Computed values

- copper (Cu) (No. 225), In-Pt complex formed by replacing two Cu atoms with one In and one Pt, separated by 3.56 Å, their lattice sites by 3.57 Å, 4 host atoms adjacent to both, 108-site supercell: r2SCAN (remark: this method missed its lab check on indium's pairs in Cu and Ag) binding energy of the complex (positive if association is favoured) 0.033 eV
- one In adatom on freestanding monolayer h-BN with a ring vacancy of six atoms whose 6 edge atoms each bear one H: HSE06+rVV10 on r2SCAN+rVV10 geometries (remark: the same calculation in r2SCAN+rVV10 missed its lab check) −ΔE_ads at the most stable site, relative to the free atom 0.48 eV, ΔE_TS for atom permeation, referenced to the gas-phase atom 1.06 eV, energy of the lowest-energy site referenced to the adatom on the pristine sheet -0.17 eV, ΔE_TS for passing through the sheet (ref. adatom on pristine sheet) 1.37 eV
- single In atom on S-deficient freestanding monolayer 1T-HfS2, one S atom removed from the top surface: RPBE on r2SCAN+rVV10 geometries (remark: the same calculation in r2SCAN+rVV10 missed its lab check) −ΔE_ads at the most stable site, relative to the free atom 1.75 eV, ΔE_TS for atom permeation, referenced to the gas-phase atom 2.04 eV, energy of the lowest-energy site referenced to the adatom on the pristine sheet 0.01 eV, ΔE_TS for passing through the sheet (ref. adatom on pristine sheet) 3.81 eV
- single Cs adatom on suspended graphene with a tetravacancy made by removing one C atom and its three neighbours, each of its 6 edge atoms terminated by one H: HSE06+rVV10 on r2SCAN+rVV10 geometries (remark: the same calculation in r2SCAN+rVV10 missed its lab check) −ΔE_ads at the most stable site, relative to the free atom 2.18 eV, ΔE_TS for atom permeation, referenced to the gas-phase atom 1.06 eV, energy of the lowest-energy site referenced to the adatom on the pristine sheet -0.53 eV, ΔE_TS for passing through the sheet (ref. adatom on pristine sheet) 2.71 eV
- one Pd atom on free-standing monolayer h-BN with a six-atom hole (one ring): rev-vdW-DF2 on r2SCAN+rVV10 geometries (remark: the same calculation in r2SCAN+rVV10 missed its lab check) −ΔE_ads at the most stable site, relative to the free atom 5.56 eV, energy of the lowest-energy site referenced to the adatom on the pristine sheet -4.45 eV
- single Ta atom on freestanding pristine monolayer 1H-WS2: HSE06+rVV10 on r2SCAN+rVV10 geometries (remark: the same calculation in r2SCAN+rVV10 missed its lab check; a lower state that displaces an atom of the sheet isn't counted) −ΔE_ads at the most stable site, relative to the free atom 2.88 eV
- iridium (Ir) (No. 225), complex formed by two interstitial carbon atoms, 108-site cell, d(C–C) = 4.11 Å, 1 host neighbor in common, CN(C–Ir) = 6 for each: RPBE on rescaled r2SCAN geometries (remark: not checked against measurements) binding energy of the complex (positive if association is favoured) -0.436 eV
- one W atom on free-standing monolayer 1H-WSe2 with a vacancy of one W and three of its Se neighbours (cut from the upper face): r2SCAN+rVV10 (remark: this method missed its lab check) −ΔE_ads at the most stable site, relative to the free atom 8.65 eV, ΔE_TS for atom permeation, referenced to the gas-phase atom -7.23 eV, most favorable site energy measured from bulk tungsten -0.29 eV, formation energy of the pass-through transition state, referenced to bulk W 1.12 eV, energy of the lowest-energy site referenced to the adatom on the pristine sheet -7.47 eV, ΔE_TS for passing through the sheet (ref. adatom on pristine sheet) -6.05 eV
- single Mg atom on S-deficient freestanding monolayer 1T-SnS2, one S atom removed from the top surface: RPBE on r2SCAN+rVV10 geometries (remark: the same calculation in r2SCAN+rVV10 missed its lab check; a lower state that displaces an atom of the sheet isn't counted) −ΔE_ads at the most stable site, relative to the free atom 3.37 eV, energy of the lowest-energy site referenced to the adatom on the pristine sheet -1.63 eV
- single Mg atom on freestanding pristine monolayer 1H-TaS2: rev-vdW-DF2 (remark: the same calculation in r2SCAN+rVV10 missed its lab check) −ΔE_ads at the most stable site, relative to the free atom 2.50 eV, ΔE_TS for atom permeation, referenced to the gas-phase atom 1.73 eV, most favorable site energy measured from bulk magnesium -1.13 eV, formation energy of the pass-through transition state, referenced to bulk Mg 3.10 eV
- one Ag atom on free-standing pristine monolayer h-BN, at 4% biaxial tension: RPBE on r2SCAN+rVV10 geometries (remark: the same calculation in r2SCAN+rVV10 missed its lab check) −ΔE_ads at the most stable site, relative to the free atom -0.20 eV, ΔE_TS for atom permeation, referenced to the gas-phase atom 8.25 eV
- aluminum (Al) (No. 225), Cu_Al + N_i defect complex, supercell with 108 lattice sites: RPBE on rescaled r2SCAN geometries (remark: not checked against measurements; takes r2SCAN's k-mesh correction, which is too large for this functional; may not be converged with the k-mesh) binding energy (most stable structure identified, positive for attraction and negative for repulsion) 0.034 eV
- Al adatom on freestanding N-doped divacancy graphene with 4 N atoms substituted at the vacancy edge: rev-vdW-DF2 on r2SCAN+rVV10 geometries (remark: the same calculation in r2SCAN+rVV10 missed its lab check) −ΔE_ads at the most stable site, relative to the free atom 7.66 eV, energy of the lowest-energy site referenced to the adatom on the pristine sheet -6.51 eV
- single Ti adatom on suspended graphene with a six-atom vacancy formed by removing one hexagonal ring: r2SCAN+rVV10 (remark: this method missed its lab check) −ΔE_ads at the most stable site, relative to the free atom 8.03 eV, most favorable site energy measured from bulk titanium -3.15 eV, energy of the lowest-energy site referenced to the adatom on the pristine sheet -6.53 eV
- Cu adatom on free-standing 1H-MoS2 monolayer with a θ = 21.8° 5-7 tilt GB featuring Mo-Mo bonds: HSE06+rVV10 on r2SCAN+rVV10 geometries (remark: the same calculation in r2SCAN+rVV10 missed its lab check) −ΔE_ads at the most stable site, relative to the free atom 3.56 eV, ΔE_TS for atom permeation, referenced to the gas-phase atom -2.38 eV, energy of the lowest-energy site referenced to the adatom on the pristine sheet -2.19 eV, ΔE_TS for passing through the sheet (ref. adatom on pristine sheet) -1.01 eV
- one Hf atom on free-standing monolayer 1H-WSe2 with one W vacancy: rev-vdW-DF2 on r2SCAN+rVV10 geometries (remark: the same calculation in r2SCAN+rVV10 missed its lab check) −ΔE_ads at the most stable site, relative to the free atom 12.40 eV, energy of the lowest-energy site referenced to the adatom on the pristine sheet -10.75 eV
- one Pt atom on suspended single-layer 1H-WSe2 with a pair of neighbouring V_Se in the upper face: RPBE on r2SCAN+rVV10 geometries (remark: the same calculation in r2SCAN+rVV10 missed its lab check) −ΔE_ads at the most stable site, relative to the free atom 4.85 eV, energy of the lowest-energy site referenced to the adatom on the pristine sheet -3.11 eV
- single K atom on freestanding pristine graphene: RPBE on r2SCAN+rVV10 geometries (remark: the same calculation in r2SCAN+rVV10 missed its lab check) −ΔE_ads at the most stable site, relative to the free atom 0.89 eV, ΔE_TS for atom permeation, referenced to the gas-phase atom 14.34 eV
- lone potassium atom on a free-standing one-layer 1T-SnS2 membrane with two S vacancies, one in each face and as near each other as possible: HSE06+rVV10 on r2SCAN+rVV10 geometries (remark: the same calculation in r2SCAN+rVV10 missed its lab check) −ΔE_ads at the most stable site, relative to the free atom 2.68 eV, energy of the lowest-energy site referenced to the adatom on the pristine sheet -0.11 eV
- one Ti atom on suspended single-layer 1H-TaS2 with two vertically aligned S vacancies, one per face: rev-vdW-DF2 (remark: the same calculation in r2SCAN+rVV10 missed its lab check) −ΔE_ads at the most stable site, relative to the free atom 6.12 eV, ΔE_TS for atom permeation, referenced to the gas-phase atom -3.29 eV, most favorable site energy measured from bulk titanium -0.73 eV, formation energy of the pass-through transition state, referenced to bulk Ti 2.09 eV, energy of the lowest-energy site referenced to the adatom on the pristine sheet 0.47 eV, ΔE_TS for passing through the sheet (ref. adatom on pristine sheet) 3.29 eV
- single N atom on pristine freestanding graphene: HSE06-D3(BJ) on r2SCAN+rVV10 geometries (remark: barely checked against measurements) energy required to remove the atom from its most stable site to the free-atom state 0.41 eV, energy relative to ½ N2 (at its deepest site) 4.46 eV
- single Na atom on freestanding 1H-NbS2 monolayer with one S vacancy in the top S layer: RPBE on rev-vdW-DF2 geometries (remark: the same calculation in r2SCAN+rVV10 missed its lab check; a site away from the opening is lower) −ΔE_ads at the most stable site, relative to the free atom 2.51 eV, energy of the lowest-energy site referenced to the adatom on the pristine sheet 0.35 eV
- one V atom on free-standing monolayer 1H-MoS2 with O in place of both S atoms of one column: r2SCAN+rVV10 (remark: this method missed its lab check; a lower state that displaces an atom of the sheet isn't counted) −ΔE_ads at the most stable site, relative to the free atom 2.67 eV, most favorable site energy measured from bulk vanadium 2.24 eV, energy of the lowest-energy site referenced to the adatom on the pristine sheet -0.23 eV
- single Ag atom on freestanding monolayer 1H-WS2 with an O_S substitutional defect in the upper face: HSE06+rVV10 on r2SCAN+rVV10 geometries (remark: the same calculation in r2SCAN+rVV10 missed its lab check) −ΔE_ads at the most stable site, relative to the free atom 0.59 eV, ΔE_TS for atom permeation, referenced to the gas-phase atom 6.35 eV, energy of the lowest-energy site referenced to the adatom on the pristine sheet -0.02 eV, ΔE_TS for passing through the sheet (ref. adatom on pristine sheet) 6.91 eV
- one Rh atom on free-standing monolayer 1H-NbS2 with two S vacancies, one in each face and as close as they can be: rev-vdW-DF2 (remark: the same calculation in r2SCAN+rVV10 missed its lab check) −ΔE_ads at the most stable site, relative to the free atom 6.64 eV, ΔE_TS for atom permeation, referenced to the gas-phase atom -5.08 eV, most favorable site energy measured from bulk rhodium -0.53 eV, formation energy of the pass-through transition state, referenced to bulk Rh 1.03 eV, energy of the lowest-energy site referenced to the adatom on the pristine sheet -1.74 eV, ΔE_TS for passing through the sheet (ref. adatom on pristine sheet) -0.18 eV
- one Sc atom on free-standing monolayer h-BN with a single B vacancy: HSE06+rVV10 on r2SCAN+rVV10 geometries (remark: the same calculation in r2SCAN+rVV10 missed its lab check) −ΔE_ads at the most stable site, relative to the free atom 11.75 eV, ΔE_TS for atom permeation, referenced to the gas-phase atom -9.65 eV, energy of the lowest-energy site referenced to the adatom on the pristine sheet -11.46 eV, ΔE_TS for passing through the sheet (ref. adatom on pristine sheet) -9.36 eV
- single K atom on freestanding monolayer 1H-MoSe2 with an O_Se substitutional defect in the upper face: r2SCAN+rVV10 (remark: this method missed its lab check) −ΔE_ads at the most stable site, relative to the free atom 2.23 eV, ΔE_TS for atom permeation, referenced to the gas-phase atom 5.42 eV, most favorable site energy measured from bulk potassium -1.31 eV, formation energy of the pass-through transition state, referenced to bulk K 6.34 eV, energy of the lowest-energy site referenced to the adatom on the pristine sheet -0.62 eV, ΔE_TS for passing through the sheet (ref. adatom on pristine sheet) 7.03 eV
- single Na atom on free-standing 1H-MoS2 monolayer with a double O_S substitution at one S column: rev-vdW-DF2 on r2SCAN+rVV10 geometries (remark: the same calculation in r2SCAN+rVV10 missed its lab check) −ΔE_ads at the most stable site, relative to the free atom 1.60 eV, ΔE_TS for atom permeation, referenced to the gas-phase atom 5.52 eV, energy of the lowest-energy site referenced to the adatom on the pristine sheet -0.41 eV, ΔE_TS for passing through the sheet (ref. adatom on pristine sheet) 6.70 eV
- single Y atom on freestanding pristine monolayer 1H-MoSe2: HSE06+rVV10 on r2SCAN+rVV10 geometries (remark: the same calculation in r2SCAN+rVV10 missed its lab check) −ΔE_ads at the most stable site, relative to the free atom 2.08 eV, ΔE_TS for atom permeation, referenced to the gas-phase atom -0.92 eV
- single Ni atom on freestanding pristine monolayer 1H-MoSe2: HSE06+rVV10 on r2SCAN+rVV10 geometries (remark: the same calculation in r2SCAN+rVV10 missed its lab check) −ΔE_ads at the most stable site, relative to the free atom 1.97 eV, ΔE_TS for atom permeation, referenced to the gas-phase atom -0.60 eV
- molybdenum (Mo) (No. 229), Al_Mo + O_i defect complex, supercell of 108 sites, pair distance 2.57 Å, 2 shared host neighbours, O with 5 neighbouring Mo: PBEsol on rescaled r2SCAN geometries (remark: not checked against measurements; the interaction reaches far, so further shells and periodic images may matter) binding energy of the complex (positive if association is favoured) 0.274 eV
- single Zr atom on freestanding 1H-phase MoS2 monolayer with both S atoms removed from each of two neighbouring columns: rev-vdW-DF2 on r2SCAN+rVV10 geometries (remark: the same calculation in r2SCAN+rVV10 missed its lab check; a lower state that displaces an atom of the sheet isn't counted) −ΔE_ads at the most stable site, relative to the free atom 7.02 eV, energy of the lowest-energy site referenced to the adatom on the pristine sheet -3.61 eV